Simulation summary

Crystal, Symmetry, System, Method, Remark, Result
TaO2F, "Imma, #74", electrons in the conduction band, HSE06+SOC, -, Seebeck coefficient at 900 K and a carrier concentration of 1e+18 cm⁻³ -708 μV/K; Seebeck coefficient at 900 K and a carrier concentration of 1e+19 cm⁻³ -511 μV/K; Seebeck coefficient at 900 K and a carrier concentration of 1e+20 cm⁻³ -319 μV/K; Seebeck coefficient at 900 K and a carrier concentration of 1e+21 cm⁻³ -150 μV/K
Ca3BiSb, "Pmmn, #59", p-type transport, r2SCAN+SOC, "The undoped crystal's own electrons and holes change the coefficient by 10 μV/K or more up to 10¹⁸ per cm³ at 600 K and up to 10¹⁹ at 900 K, and the second set's often at heavier doping and lower temperature too. Those values hang on the gap, and on giving electrons and holes the same relaxation time. r2SCAN usually makes a gap too narrow. HSE06 gives these bands a gap of 0.82 eV", Seebeck coefficient at 900 K and a carrier concentration of 1e+18 cm⁻³ 113 μV/K; Seebeck coefficient at 900 K and a carrier concentration of 1e+19 cm⁻³ 334 μV/K; Seebeck coefficient at 900 K and a carrier concentration of 1e+20 cm⁻³ 188 μV/K; Seebeck coefficient at 900 K and a carrier concentration of 1e+21 cm⁻³ 70 μV/K
Ag3SbSe2S2, C2, electrons, r2SCAN+SOC, "The undoped crystal's own electrons and holes change the coefficient by 10 μV/K or more up to 10¹⁸ per cm³ at 900 K, and the second set's often at heavier doping and lower temperature too. Those values hang on the gap, and on giving electrons and holes the same relaxation time. r2SCAN usually makes a gap too narrow. HSE06 gives these bands a gap of 1.07 eV", Seebeck coefficient at 900 K and a carrier concentration of 1e+18 cm⁻³ -250 μV/K; Seebeck coefficient at 900 K and a carrier concentration of 1e+19 cm⁻³ -254 μV/K; Seebeck coefficient at 900 K and a carrier concentration of 1e+20 cm⁻³ -125 μV/K
HgCd3Te4, "P-4m2, #115", electrons in the conduction band, r2SCAN+SOC, "The undoped crystal's own electrons and holes change the coefficient by 10 μV/K or more up to 10¹⁸ per cm³ at 900 K, and the second set's often at heavier doping and lower temperature too. Those values hang on the gap, and on giving electrons and holes the same relaxation time. r2SCAN usually makes a gap too narrow. HSE06 gives these bands a gap of 0.84 eV", Seebeck coefficient at 900 K and a carrier concentration of 1e+18 cm⁻³ -246 μV/K; Seebeck coefficient at 900 K and a carrier concentration of 1e+19 cm⁻³ -138 μV/K
Ba5ZrN4F2, "Amm2, #38", p-type transport, HSE06+SOC, -, Seebeck coefficient at 900 K and a carrier concentration of 1e+18 cm⁻³ 715 μV/K; Seebeck coefficient at 900 K and a carrier concentration of 1e+19 cm⁻³ 517 μV/K; Seebeck coefficient at 900 K and a carrier concentration of 1e+20 cm⁻³ 321 μV/K; Seebeck coefficient at 900 K and a carrier concentration of 1e+21 cm⁻³ 147 μV/K
CaO2, "C2/c, #15", p-type transport, HSE06+SOC, -, Seebeck coefficient at 900 K and a carrier concentration of 1e+18 cm⁻³ 858 μV/K; Seebeck coefficient at 900 K and a carrier concentration of 1e+19 cm⁻³ 660 μV/K; Seebeck coefficient at 900 K and a carrier concentration of 1e+20 cm⁻³ 461 μV/K; Seebeck coefficient at 900 K and a carrier concentration of 1e+21 cm⁻³ 265 μV/K
Ba(PF6)2, "P-4m2, #115", electrons in the conduction band, r2SCAN+SOC, -, Seebeck coefficient at 900 K and a carrier concentration of 1e+18 cm⁻³ -581 μV/K; Seebeck coefficient at 900 K and a carrier concentration of 1e+19 cm⁻³ -384 μV/K; Seebeck coefficient at 900 K and a carrier concentration of 1e+20 cm⁻³ -195 μV/K; Seebeck coefficient at 900 K and a carrier concentration of 1e+21 cm⁻³ -56 μV/K
GaAl4P5, "Imm2, #44", electrons in the conduction band, r2SCAN+SOC, -, Seebeck coefficient at 900 K and a carrier concentration of 1e+18 cm⁻³ -618 μV/K; Seebeck coefficient at 900 K and a carrier concentration of 1e+19 cm⁻³ -420 μV/K; Seebeck coefficient at 900 K and a carrier concentration of 1e+20 cm⁻³ -230 μV/K; Seebeck coefficient at 900 K and a carrier concentration of 1e+21 cm⁻³ -91 μV/K
SrZrWO6, "P-31c, #163", p-type transport, r2SCAN+SOC, -, Seebeck coefficient at 900 K and a carrier concentration of 1e+18 cm⁻³ 828 μV/K; Seebeck coefficient at 900 K and a carrier concentration of 1e+19 cm⁻³ 629 μV/K; Seebeck coefficient at 900 K and a carrier concentration of 1e+20 cm⁻³ 431 μV/K; Seebeck coefficient at 900 K and a carrier concentration of 1e+21 cm⁻³ 234 μV/K
NaNdS2, "R-3m, #166", electrons in the conduction band, r2SCAN+SOC, -, Seebeck coefficient at 900 K and a carrier concentration of 1e+18 cm⁻³ -678 μV/K; Seebeck coefficient at 900 K and a carrier concentration of 1e+19 cm⁻³ -480 μV/K; Seebeck coefficient at 900 K and a carrier concentration of 1e+20 cm⁻³ -285 μV/K; Seebeck coefficient at 900 K and a carrier concentration of 1e+21 cm⁻³ -118 μV/K
LiCa2C3H, "P4/mbm, #127", electrons in the conduction band, r2SCAN+SOC, -, Seebeck coefficient at 900 K and a carrier concentration of 1e+18 cm⁻³ -708 μV/K; Seebeck coefficient at 900 K and a carrier concentration of 1e+19 cm⁻³ -510 μV/K; Seebeck coefficient at 900 K and a carrier concentration of 1e+20 cm⁻³ -314 μV/K; Seebeck coefficient at 900 K and a carrier concentration of 1e+21 cm⁻³ -135 μV/K
Bi10Mo3O24, "C2, #5", electrons in the conduction band, HSE06+SOC, -, Seebeck coefficient at 900 K and a carrier concentration of 1e+18 cm⁻³ -737 μV/K; Seebeck coefficient at 900 K and a carrier concentration of 1e+19 cm⁻³ -538 μV/K; Seebeck coefficient at 900 K and a carrier concentration of 1e+20 cm⁻³ -340 μV/K; Seebeck coefficient at 900 K and a carrier concentration of 1e+21 cm⁻³ -142 μV/K